| Crystal | System | Theory | Remark | Energy referenced to the AbBcBbA BcCaCcB stacking configuration [meV per unit cell] | Spacing of the atomic planes bounding the van der Waals gap [Å] | Electrostatic potential jump from the vacuum below to the vacuum above [mV] |
|---|---|---|---|---|---|---|
| a bilayer of WSiGeN4 (N-Si-N-W-N-Ge-N from the bottom) on MoSi2N4 midway between AbBcBbA BcCaCcB and AbBcBbA CaAbAaC stacking | sites lettered from the bottom, anions in capitals, strained to a common lattice | LDA | not checked against measurements | 10.69 | 3.102 | -542.7 |